DFT-r2SCAN gives a (100) slab of BiCuSeO (P4/nmm) (7.9 Å thick layer) (remark: doubtful: it includes the strain energy of another functional's geometry) a surface formation energy of 0.48 J/m².